Simulation summary

HoTi$_{31}$C$_{31}$H (space group Cm)
functional: r2SCAN
volume: 10.3 Å³/atom